Calculated properties

a mean-field microkinetic model on r2SCAN+rVV10//rev-vdW-DF2 (worse than guessing on published processes) run on thermal (plasma-free) ALD of Ir on Ir(111), Ir(acac)(CO)2 + CH3CH2OH chemistry, doses: 10 Pa for 2 s then 100 Pa for 10 s, with 5 s purges, acac: acetylacetonate (remark: this model missed its lab check; the model has no sink for the precursor's carbon, so any that stays limits growth; unlimited, CVD-like growth from an endless supply of gas, with solid C favoured) finished: net Ir growth per cycle (300 °C) = 0.16 atoms/nm²